Computed values

Crystal  Symmetry  System  Method  Remark  Result
N2 adsorbed on a β-Si3N4(0001) surface terminated with 6.0 OH nm⁻² and 6.0 NH nm⁻²  -  molecular adsorption, coverage 0.67 nm⁻²  r2SCAN+rVV10  the surface is metastable, as it has a lower form  net Bader charge on the adsorbate 0.00 e; vacuum level shift on adsorption -0.01 eV
SiCl(CH3)2 adsorbed on the Ni(111) surface  -  -  optB88-vdW//rev-vdW-DF2  the same calculation in rev-vdW-DF2 missed its lab check  formation energy (against CH4(g), SiH4(g), HCl(g) and H2(g)) -1.79 eV
SiH3 adsorbed on the hydroxylated monoclinic HfO2 (-111) surface (2.3 terminal OH/nm² and 2.3 bridging OH/nm²)  -  molecular adsorption, coverage 0.76 nm⁻²  ωB97M-V//r2SCAN+rVV10  not checked against measurements  adsorption energy (negative if bound) -0.97 eV
tetragonal perovskite PbTiO3  -  O-site S, at the 1b position with 1 titanium neighbors averaging 1.76 Å away, atoms exchanged with the elements in their pure form  HSE06  an unsure finite-size correction; not checked against measurements  formation energy with Fermi level at valence band top (charge +6) -0.13 eV
the reaction Ru(dmbd)(CO)2* → Ru(dmbd)(CO)* + CO* on Ru(10-15)  -  dmbd: 2,3-dimethylbutadiene  harmonic transition-state theory on optB88-vdW//rev-vdW-DF2  the same calculation in rev-vdW-DF2 missed its lab check on barriers; the barrier may be far too high, as the path may not begin at the reactant's lowest pose; the path may not begin at the reactant's pose  log10 of the backward rate constant in s⁻¹ (300 °C, per site at unit coverages) 8.7
fluorine incorporated in place of oxygen in the amorphous Ga2O3 network  -  in place of an O atom that had three Ga neighbors at 1.84, 1.84 and 1.91 Å, Fermi level at the bottom of the conduction band, with 1/2 F2 and 1/2 O2 as references  HSE06  a learned potential made the glass; not checked against measurements; one site in one model; may include the glass's own relaxation; the ion has left its site, so it's more like an interstitial near a neutral vacancy  formation energy (charge -1) 0.41 eV
first transition state in the aqueous cleavage of the W-O bond of WO2(OH)-OWO2OH (a cluster model of WO3) by HF2⁻ with NH4⁺  -  3 further explicit waters, etchant at 1 mol/L, its parts already together, a path on which the metal first binds the new group; at this point: W-F forms  B3LYP-D4/C-PCM  -  W-O distance (bond to the leaving group) 1.925 Å; magnitude of the imaginary frequency 108 cm-1; W-F distance (forming bond) 3.092 Å; angle between the forming bond and the bond to the leaving group 90 degrees
reaction Al(CH3CH(CH2)CH3)* + H* → Al* + CH3CH(CH3)CH3* on Al-terminated θ-CuAl2(001)  -  -  r2SCAN+rVV10//rev-vdW-DF2  the same calculation in rev-vdW-DF2 missed its lab check; a lower minimum lies just before the saddle  activation barrier from the separately adsorbed reactants 1.43 eV
isolated system of one neutral phosphorus atom and one neutral antimony atom  -  b = 0 trajectory on the lowest electronic state found, as a function of relative translational energy  scalar-relativistic r2SCAN  not checked against measurements; the basis may hold a barely bound electron too tightly  distance of closest approach (at 3000 eV) 0.3811 Å
additional C atom in a-Ru50Ta50  -  in one cell, at the highest saddle of the easiest endless path, with nearby atoms Ru 2.01, Ta 2.09, Ta 2.10, Ta 2.12, Ru 2.31 Å away  r²SCAN  a learned potential made the glass; no mode is imaginary here, as the unstable one also moves the host  vibrational frequency of C in the fixed host (lowest of three modes) 133 cm⁻¹; vibrational frequency of C in the fixed host (middle of three modes) 627 cm⁻¹; vibrational frequency of C in the fixed host (highest of three modes) 697 cm⁻¹
orthorhombic Au-In compound Au3In  Pmmn  cell chosen so that a < b  r2SCAN with spin–orbit coupling + Boltzmann transport  the same calculation in r2SCAN missed its lab check  electron mean free path at 295 K, as ρλ over the phonon-limited resistivity (along a) 7.54 nm; electron mean free path at 295 K, as ρλ over the phonon-limited resistivity (along b) 6.30 nm; electron mean free path at 295 K, as ρλ over the phonon-limited resistivity (along c) 7.05 nm; current-weighted electron mean free path at 295 K (along a) 8.02 nm; current-weighted electron mean free path at 295 K (along b) 6.85 nm; current-weighted electron mean free path at 295 K (along c) 7.49 nm
hexagonal Ca-Hg compound CaHg2  P6/mmm  crystal structure from r2SCAN  HSE06 + Boltzmann transport with a constant mean free path  the same calculation in r2SCAN missed its lab check  apparent carrier density from the size of the mean Hall coefficient at 295 K 2.10 ×10²² cm⁻³; Hall mobility at 295 K per nm of mean free path 1.94 cm²/(V s)